DFT results

With PBEsol, we obtain for the band of the Si-H stretch of SiH bonded to Ge and two Si (one mode per cell) beside the reacting site before the step PH3(g) → PH2* + H* (at two bonded surface atoms (bare Ge and bare Ge)) on otherwise H-terminated Si(110) (simulation cell of 1.3 nm²) (remark: not checked against measurements; rough, from few k-points) an IIR per cell (in-plane, x + y) of 77 km/mol.

Calculations on the band of the twist of CH2 bonded to C and N (mixed with the twist of CH2 bonded to two C; rock of CH2 bonded to C and N; the lower in wavenumber of 2 such; one mode per cell) at the reacting site after the step O-H* + SiMe3(NC4H8) → O-SiMe2(NC4H8)* + CH4 on amorphous SiO2 with 4.1 OH per nm² (1.5 nm² cell) with r²SCAN+rVV10 (remark: not checked against measurements; one small patch, and a learned potential made the glass; the product may have lower forms) yield an out-of-plane IR intensity per cell of 0.2 km/mol.